First-principles data

Compound & Symmetry & Method & Remark & Result \\
\hline
Fe₃Sr₅F₁₉ & Cc, #9 & hybrid DFT (HSE06) & - & calculated direct band gap 4.88 eV \\
In₂MnTeO₈ & Cmmm, #65 & hybrid DFT (HSE06) & - & calculated direct band gap 2.62 eV; bandgap calculated with spin–orbit coupling (SOC) 2.55 eV \\
TiCeO₄ & P2/c, #13 & hybrid DFT (HSE06) & - & calculated direct band gap 3.43 eV; bandgap calculated with spin–orbit coupling (SOC) 3.19 eV \\
C₆H₈CaO₇ & C2/m, #12 & hybrid DFT (HSE06) & - & calculated direct band gap 2.31 eV; bandgap calculated with spin–orbit coupling (SOC) 2.31 eV \\
CdCuTl₂Cl₅ & Cmc2₁, #36 & r2SCAN+rVV10 & - & calculated direct band gap 1.75 eV; bandgap calculated with spin–orbit coupling (SOC) 1.50 eV \\
MgRbCsF₄ & I4mm, #107 & hybrid DFT (HSE06) & - & calculated direct band gap 8.47 eV; bandgap calculated with spin–orbit coupling (SOC) 8.18 eV \\
Zr₂La₂O₇ & Fd-3m, #227 & hybrid DFT (HSE06) & - & calculated direct band gap 5.60 eV; bandgap calculated with spin–orbit coupling (SOC) 5.57 eV \\
GaZn₂PN₄ & I-4, #82 & GW (G0W0 from r2SCAN) & - & calculated direct band gap 4.68 eV; QP renormalization factor Z_VBM 0.79; quasiparticle weight at the conduction band minimum 0.82; bandgap calculated with spin–orbit coupling (SOC) 4.13 eV; calculated SOC-corrected minimum direct gap 4.67 eV \\
KLaTi2O6 & C2/c & hybrid DFT (HSE06) & - & calculated direct band gap 5.89 eV; bandgap calculated with spin–orbit coupling (SOC) 5.80 eV \\
KCrC₂O₆ & R-3, #148 & hybrid DFT (HSE06) & - & calculated direct band gap 4.81 eV \\
SbB₃O₆ & C2, #5 & hybrid DFT (HSE06) & - & calculated direct band gap 5.85 eV; bandgap calculated with spin–orbit coupling (SOC) 5.29 eV; calculated SOC-corrected minimum direct gap 5.81 eV \\
Rb2YbMgBi2 & P-4m2 & hybrid DFT (HSE06) & - & calculated direct band gap 1.09 eV; bandgap calculated with spin–orbit coupling (SOC) 0.61 eV; calculated SOC-corrected minimum direct gap 0.65 eV \\
C₇H₄AgNO₅ & P2₁/c, #14 & hybrid DFT (HSE06) & - & calculated direct band gap 3.22 eV; bandgap calculated with spin–orbit coupling (SOC) 2.87 eV \\
Cs₃AsO₃ & P2₁3, #198 & r2SCAN+rVV10 & - & calculated direct band gap 3.77 eV \\
BeRbCsI₄ & P2₁/m, #11 & hybrid DFT (HSE06) & - & calculated direct band gap 5.03 eV; bandgap calculated with spin–orbit coupling (SOC) 4.76 eV; calculated SOC-corrected minimum direct gap 4.76 eV \\
SnCuEr₃S₇ & P6₃, #173 & hybrid DFT (HSE06) & 4f levels left out & calculated direct band gap 2.48 eV; bandgap calculated with spin–orbit coupling (SOC) 2.47 eV; calculated SOC-corrected minimum direct gap 2.47 eV \\